Computed values

Within PBEsol, LiScO2 (P41212) is found to have a mean electron effective mass of 0.61 m_e.